Computed values

HSE06 run on CsKAgSb [P2₁/m], -3.6% biaxial strain in the (001) plane, other dimensions held (remark: without LO-TO splitting) finished: maximum zone-center phonon frequency (no LO-TO splitting) = 198 1/cm
HSE06 run on common salt finished: calculated VBM–CBM gap = 6.51 eV; vs measured: band gap = 9.0 eV (approximate, optical absorption)
SevenNet-l3i5 (machine-learned potential) run on CsK3Au2BiSb [Pm] (remark: doubtful: it relaxed to a cell whose proportions differ from the given one's by over 8%) finished: volume = 38.7 Å^3/atom
PBEsol run on Zr2PdSi2 [Immm] (remark: without LO-TO splitting) finished: maximum zone-center phonon frequency (no LO-TO splitting) = 443 1/cm